{"compound": "muriate of potash", "method": "B3PW91", "calculated smallest direct gap [eV]": 6.932, "experiment": "band gap = 8.5 eV (rock-salt, approximate)"}